DFT results

Q: What does PBEsol+D3 give for KAuTeSe$_2$ (C2/c, No. 15) (remark: doubtful: the gap is so narrow that the bands may be inverted)?
A: The mean electron effective mass is 0.22 electron masses.

Q: What does OFR2 give for Cd$_4$ZnSTe$_4$ (R3m, No. 160)?
A: The mean electron effective mass is 0.09 electron masses.

Task: estimate the HSE06+D3(BJ) result for C2N2S2Se (Pnma) (at 0.5 GPa).
Answer: mean electron effective mass 0.75 electron masses

Task: estimate the DFT-HSE06 result for Cd$_2$Be$_3$Te$_5$ (I$\bar{4}$m2, No. 119).
Answer: mean electron effective mass 0.24 electron masses

Q: What does DFT-PBEsol give for In$_3$Ga$_2$P$_4$As (I$\bar{4}$m2, No. 119) (at 6 GPa)?
A: The mean electron effective mass is 0.10 electron masses.

Q: What does DFT (LDA) give for Hf2SnSSe5 (P3m1) (+1% biaxial strain in the (0001) plane)?
A: The mean electron effective mass is 0.42 electron masses.

Task: estimate the r²SCAN+D3(BJ) result for C$_{12}$H$_{32}$N$_2$Se$_9$ (C2, No. 5).
Answer: mean electron effective mass 3.76 electron masses

Q: What does optB86b-vdW+U give for chalcopyrite CuAlSe$_2$ (I$\bar{4}$2d, No. 122) ((100) in-plane biaxial strain of -1.5%)?
A: The mean electron effective mass is 0.14 electron masses.